DFT results

At the HSE06 level, PbGeO4 in Cmmm, orthorhombic shows a calculated band gap of 0.42 eV.
At the PBEsol level, NiCu2Al in R-3m, rhombohedral (+0.75% uniaxial strain parallel to [0001]) shows a volume per atom of 12.0 A^3/atom.